First-principles data

Calculations on Co6Ge2Si in P-62m with DFT-PBEsol yield a formation energy of -0.2 eV/atom. With DFT (LDA), we obtain for La3Ni2Ge2 in Immm, No. 71 (remark: doubtful: it includes the strain energy of another functional's geometry) a formation energy of -0.6 eV/atom. Calculations on CoTeS2 in R-3m, No. 166 with DFT-HSE06 yield a formation energy of -0.3 eV/atom. Calculations on Hf4Ni4Al2SbAs in I-4, No. 82 with DFT-PBEsol yield a formation energy of -0.7 eV/atom. With r²SCAN+D3(BJ), we obtain for Cs2CaI4 in I4/mmm a formation energy of -2.0 eV/atom. With rSCAN, we obtain for SrPtCuGa2 in P4/nmm, No. 129 (remark: doubtful: it includes the strain energy of another functional's geometry) a formation energy of -0.6 eV/atom. Calculations on Hf4AlC3 in P63/mmc with SCAN yield a formation energy of -1.0 eV/atom. Calculations on YRuIrSi2 in I-4m2, No. 119 with DFT-PBEsol yield a formation energy of -1.1 eV/atom. Calculations on In5Al in Cmmm with DFT-r2SCAN yield a formation energy of 0.1 eV/atom. With AM05, we obtain for MgSc2B6 in P6/mmm, No. 191 (remark: doubtful: it includes the strain energy of another functional's geometry) a formation energy of -0.6 eV/atom. With rVV10, we obtain for YGaI2Cl2 in P-1, No. 2 a formation energy of -1.7 eV/atom. With BEEF-vdW, we obtain for InCl3 in C2/m, No. 12 a formation energy of -1.2 eV/atom. In experiments on it, the formation enthalpy is -128.4 kcal/mol (298 K). Calculations on ordered Sb2Se1.5Te1.5 in Immm, No. 71 with r²SCAN+rVV10 (remark: doubtful: it includes the strain energy of another functional's geometry) yield a formation energy of 0.0 eV/atom. Calculations on W3Sn in Pm-3n, No. 223 with r²SCAN-L yield a formation energy of 0.4 eV/atom. Calculations on NiV2S4 in C2/m, No. 12 with DFT-HSE06 (remark: doubtful: it includes the strain energy of another functional's geometry) yield a formation energy of -0.9 eV/atom. Calculations on MnCr2TaO8 in Cmmm, No. 65 with DFT-PBEsol (remark: not the ground state) yield a formation energy of -2.2 eV/atom.